Calculated properties

| Crystal | Space group | System | Theory | Remark | Result |
|---|---|---|---|---|---|
| La$_4$Sb$_3$ | I$\bar{4}$3d, #220 | r2SCAN structure | HSE06 + Boltzmann transport with a constant mean free path | the same calculation in r2SCAN missed its lab check; without dispersion, so weakly bound layers or chains may lie too far apart; the mean Hall coefficient's sign depends on the scattering that is assumed | ordinary weak-field Hall coefficient at 295 K (negative if electron-like) -2.49 ×10⁻¹⁰ m³/C |
| Ga-doped rutile TiO$_2$ with 2 Ga replacing Ti and 1 O vacancy per 8 formula units | - | lowest arrangement found, (001) film at 0% biaxial strain, space group Cm, the ideal rutile cell's axes a ≤ b | DFT-LDA | not checked against measurements | lattice constant a 4.550 Å; lattice constant b 4.550 Å; lattice constant c 2.946 Å; volume per formula unit 30.48 Å³; largest deviation of a cell angle from 90° 1.8 degrees |
| bare amorphous InGaZnO$_4$ substrate | - | surface In atom (bonded to 4 O, and to Cl of the adsorbate; 1.2 Å below the adsorbate-free surface's top heavy atom) beside intact adsorbed TiCl4, coverage 0.86 per nm² | PBEsol ΔSCF on r2SCAN+rVV10 geometries | its lab check passed, but had no case like this; one small patch, and a learned potential made the glass; its calibration, in a metal, may not carry over | core-level In 3d5/2 binding energy (from the vacuum level of the adsorbate-free surface, calibrated to one measured line) 450.53 eV |
| CF$_2$C(O)CHC(CF$_2$)O(a) → CF$_2$C(O)CHC(CF)O(a) + F(a) on the Cu(111) facet | - | - | rev-vdW-DF2 | - | C-F distance in the transition state (breaking bond) 2.38 Å; magnitude of the transition state's imaginary frequency (rigid slab) 111 cm-1; net Bader charge on the adsorbate in the transition state -1.67 e; zero-point correction to the forward barrier -0.07 eV |
| amorphous SiO2 with 4.1 OH per nm² | - | band of the Si-O stretch of OH bonded to Si (mixed with the motion of the slab's own bonds; one mode per cell) at the reacting site after the step O-H* + (O)2HfCl2* → (O)3HfCl* + HCl (earlier: HfCl4 binds at O-H and loses Cl as HCl, then the grafted group loses Cl as HCl to another O-H), 1.5 nm² cell | rev-vdW-DF2 | one small patch, and a learned potential made the glass; the product may have lower forms | mean length of the stretching bonds 1.636 Å |
| amorphous Al2O3 with 7.2 OH per nm² | - | reaction O-H* + HfCl4 → O-HfCl3* + HCl at a full inhibitor layer of (dimethylamino)trimethylsilane (bound by SiMe3(NMe2) + H* → SiC3H9* + C2H7N; 2.7 per nm²), less one molecule per cell,, 1.11 nm² cell, gas at 10 Pa | transition-state theory on rev-vdW-DF2//r2SCAN+rVV10 | not checked against measurements; one patch of a glass that a learned potential made; the slab has a lower form; with estimated vibrations | log10 of the net rate per site in s⁻¹, ignoring competing reactions (150 °C) 2.4; log10 of the net rate per site in s⁻¹, ignoring competing reactions (250 °C) 3.9; log10 of the net rate per site in s⁻¹, ignoring competing reactions (350 °C) 3.8 |
| amorphous phase of In-Ga-Zn-O with 4:2:3 cation stoichiometry | - | In atom (bonded to 6 O; 3.83 Å from the defect) at interstitial H (charge -1; as H on metal; nearest metals In at 1.9 Å, In at 1.9 Å, Ga at 2.8 Å, Ga at 2.9 Å and In at 3.2 Å) | HSE06 on r2SCAN geometries | such values missed their lab check, which had only other elements; a learned potential made the glass; usually not the lowest form at this charge | quadrupole coupling C_Q of ¹¹⁵In -106 MHz |
| dicobalt hexacarbonyl tert-butylacetylene adsorbed on bare RuAl(110) | - | coverage 1.00 per nm², intact | rev-vdW-DF2 | the same calculation in r2SCAN+rVV10 missed its lab check; at best metastable, as a reacted form is lower in r2SCAN+rVV10 | adsorption energy (negative if bound) -3.69 eV |
| slab model of the orthorhombic Pca21 Hf$_{0.5}$Zr$_{0.5}$O$_2$ (010) surface (free-standing, 6 cation layers) | - | polar axis c, Hf and Zr in alternate planes, with 1 HCl taken up on each face per 27 Å² cell | r2SCAN+rVV10 | not checked against measurements | mean cation Bader charge in cation layer 1 (counted from the surface, mean of both faces) 2.62 e; mean cation Bader charge in cation layer 2 (counted from the surface, mean of both faces) 2.67 e; mean cation Bader charge in cation layer 3 (counted from the surface, mean of both faces) 2.67 e |
| a free-standing (011) film of 8 cation layers cut from non-polar orthorhombic (Pbcn) ZrO2 | - | indexed on a 5.0 × 5.6 × 5.2 Å cell, bare | r2SCAN+rVV10 | not checked against measurements; the Pbcn crystal isn't quite a minimum; the film left that phase as it relaxed, and what it became depends on the search | excess energy per surface area (mean of both faces, relative to the crystal) 1.777 J/m²; energy relative to the bulk monoclinic (P21/c) phase 675.4 meV per cation; magnitude of the difference between its faces' vacuum levels 0.01 eV |
| clean GaSb(110) with adsorbed TiCl$_4$ | - | coverage 0.63 per nm², intact | RPBE-D3//r2SCAN+rVV10 | the same calculation in r2SCAN+rVV10 missed its lab check | adsorption energy (negative if bound) -0.72 eV |
| α-GeTe | R3m, #160 | beryllium replacing germanium (Be$_{Ge}$) | r2SCAN+rVV10 | - | distance from the Be atom to its nearest neighbour, Te (charge 0) 2.39 Å; displacement of the Be atom from the lattice site (charge 0) 0.98 Å |
| gas-phase dissociative ionization e⁻ + AlCl(OiPr) → Al(OiPr) + Cl⁺ + 2 e⁻ | - | - | ωB97M-V//ωB97X-D3(BJ) | not checked against measurements | thermochemical threshold energy at 0 K 15.80 eV |
| amorphous In-Ga-Zn oxide (In:Ga:Zn = 4:1:1) | - | O atom (bonded to 3 In and 1 Ga at 2.05 to 2.30 Å), defect-free, quenched sample 4 | r²SCAN | such values missed their lab check; a learned potential made the glass | quadrupole coupling C_Q of ¹⁷O 2.35 MHz; field-gradient asymmetry η 0.70 |
| reaction [HfF$_3$(OH)(H$_2$O)$_2$] + HF ⇌ [HfF$_4$(H$_2$O)$_2$] + H$_2$O in aqueous solution | - | - | ωB97M-V/C-PCM//B3LYP-D4 with no outer waters | not checked against measurements, and ωB97M-V/SMD's mean absolute error on binding constants is 8.1 log units | log10 of the equilibrium constant at 25 °C 9.6 |
| clean Si(001)-2×1 | - | reaction PH3(g) → PH2* + H* (dissociative adsorption; PH2 goes to the Si atom and H to the Ge atom) at the two atoms of one dimer (bare Si and bare Ge), 2.36 nm² cell | r2SCAN+rVV10 | - | P-Si distance at the transition state (a bond that the reaction forms) 2.28 Å; H-Ge distance at the transition state (a bond that the reaction forms) 1.96 Å; P-H distance at the transition state (a bond that the reaction breaks) 1.63 Å; lower bound on the transition state's imaginary frequency 907 cm-1 |